First-principles data

r²SCAN ΔSCF on r²SCAN+rVV10 geometries gives a surface Co atom (bonded to 9 Co, and to C of the adsorbate; level with the adsorbate-free surface's top heavy atom; one of 2 alike) beside reacted EtI (split into C2H5 (on Co) and I (on Co)) on uncovered (0001) face of cobalt (surface coverage 1.19 nm⁻²) (remark: its lab check passed, but had no case like this; other products may be lower; about the mean of a spin-split line) a ΔE$_B$(Co 2p3/2) relative to the substrate line of -0.05 eV, an initial-state component of the Co 2p3/2 binding energy shift with respect to the substrate line of -0.10 eV and a final-state component of the Co 2p3/2 CLS (referenced to the substrate line) of 0.05 eV.

PBEsol ΔSCF on r²SCAN+rVV10 geometries predicts that a surface Co atom (bonded to 7 Si, and to Cl of the adsorbate; 0.5 Å below the adsorbate-free surface's top heavy atom) beside reacted SiH3Cl (split into SiH3 (on Co and Si) and Cl (on Co and Si)) on adsorbate-free (111) surface of CoSi$_2$ with Si/Co/Si as its top three atomic layers (surface coverage 0.91 nm⁻²) (remark: its lab check passed, but had no case like this; other products may be lower) has a ΔE$_B$(Co 2p3/2) relative to the substrate line of -0.29 eV.